Calculated properties

At the r2SCAN on rescaled PBEsol geometries level, (0001) cleavage with Ru replacing Co atoms at the fracture plane in hexagonal cobalt (Co) (P63/mmc) (1 Ru per 4 primitive in-plane unit cells (planar density 4.78 × 10¹⁴ cm⁻²), electrically neutral cell, fracture plane between layers initially 1.98 Å apart) (remark: not checked against measurements) shows a relaxed cleavage energy (sum over both faces) of 4.31 J m⁻².
At the r2SCAN meta-GGA level, cleavage along the (111) plane of cubic nickel disilicide (NiSi2) (Fm-3m) (fluorite lattice, both fracture surfaces ending in Si layers, originally 1.55 Å apart) (remark: not checked against measurements) shows a relaxed W_sep (1×1 cell, total for the two surfaces) of 2.30 J m⁻², a rigid W_sep (both faces together, unrelaxed) of 2.43 J m⁻², a peak tensile stress in unrelaxed cleavage of 24.7 GPa, a displacement jump at peak traction of 0.39 angstrom and an unrelaxed cleavage energy per broken bond of 0.38 eV.